First-principles data

According to LDA+U, BiI3-type FeCl3 has a theoretical smallest direct gap of 1.697 eV. At the HSE06@PBE level, an atomically thin sheet of ordered W0.5Mo0.5Te2 shows a theoretical smallest direct gap of 1.676 eV.